DFT results

According to HSEsol, BaSrPt2Ga3 [Cm] has an average DOS within approximately ±0.2 eV of the Fermi level of 0.359 states/eV per atom.
According to BLYP, TaIrNi2 [P4/mmm] has an average DOS within approximately ±0.2 eV of the Fermi level of 0.409 states/eV per atom and a mean carrier speed at the Fermi energy of 2.439 10⁵ m/s.
At the GAM level, LuRu2GaC [Cmcm] shows an average DOS within approximately ±0.2 eV of the Fermi level of 0.473 states/eV per atom.
According to LDA, epsilon-titanium(II) oxide (remark: doubtful: the average over energy may be far from the value at the Fermi level itself, and can even change the other way) has an average DOS within approximately ±0.2 eV of the Fermi level of 0.172 states/eV per atom.
At the PBEsol level, WTa2Co [R-3m] shows an average DOS within approximately ±0.2 eV of the Fermi level of 1.079 states/eV per atom and a mean carrier speed at the Fermi energy of 3.221 10⁵ m/s.
At the PBEsol level, Rh5NiCu4 [P3m1] shows an average DOS within approximately ±0.2 eV of the Fermi level of 1.358 states/eV per atom.
At the HSE06 level, Fe4Pt4Ni [I4/mmm] shows an average DOS within approximately ±0.2 eV of the Fermi level of 0.439 states/eV per atom, a spin polarization ratio near the Fermi energy of -48.28 % and a largest atomic spin magnetic moment of 3.461 μ_B.
At the LDA level, Ni3Tl2SeS [R3m] shows an average DOS within approximately ±0.2 eV of the Fermi level of 0.662 states/eV per atom.
At the r2SCAN level, WNb2Co [R-3m] shows an average DOS within approximately ±0.2 eV of the Fermi level of 0.983 states/eV per atom, a mean carrier speed at the Fermi energy of 3.367 10⁵ m/s, a spin polarization ratio near the Fermi energy of -4.04 % and a largest atomic spin magnetic moment of 1.639 μ_B.
According to r²SCAN+rVV10, LaPtAlO6 [P312] has an average DOS within approximately ±0.2 eV of the Fermi level of 0.889 states/eV per atom.
According to AM05, InGa2AlP2N2 [P2] (+2% uniaxial strain along [010]) has an average DOS within approximately ±0.2 eV of the Fermi level of 0.086 states/eV per atom.
According to r2SCAN, Sc2AuGa3 [P3m1] (sheared by +1.8% between the [0001] and [11-20] axes) has an average DOS within approximately ±0.2 eV of the Fermi level of 0.228 states/eV per atom, a strain energy of 1.284 meV per atom and a shearing stress of 1.240 GPa.
According to vdW-DF-cx, Hf2Zr2CN3 [R-3m] has an average DOS within approximately ±0.2 eV of the Fermi level of 0.294 states/eV per atom.
According to LDA, ordered In0.6Al0.4P [C2/m] (biaxially strained by -1.2% in the (001) plane) has an average DOS within approximately ±0.2 eV of the Fermi level of 0.440 states/eV per atom.
According to HSE06, Ga4NAs3 [P3m1] has an average DOS within approximately ±0.2 eV of the Fermi level of 0.041 states/eV per atom.
At the optB88-vdW level, CuIr7 [Fm-3m] (-1% biaxial strain in the (001) plane) shows an average DOS within approximately ±0.2 eV of the Fermi level of 1.324 states/eV per atom.